r2SCAN+rVV10 gives YBi3Te6 in P21/m a mean Bader basin volume (Y) of 17.0 Å³, a mean Bader basin volume (Bi) of 27.5 Å³ and a mean Bader basin volume (Te) of 40.9 Å³. r2SCAN predicts that tetragonal MnCuAu₂ in I4/mmm has a mean Bader basin volume (Mn) of 10.8 Å³, a mean Bader basin volume (Cu) of 11.8 Å³ and a mean Bader basin volume (Au) of 19.7 Å³. r2SCAN+U gives orthorhombic Bi₂VO₅ in Ama2 a mean Bader basin volume (Bi) of 18.4 Å³, a mean Bader basin volume (V) of 8.5 Å³ and a mean Bader basin volume (O) of 13.4 Å³. r2SCAN gives tetragonal ScAl₂Sn in I4/mmm a mean Bader basin volume (Sc) of 11.8 Å³, a mean Bader basin volume (Al) of 19.3 Å³ and a mean Bader basin volume (Sn) of 26.9 Å³.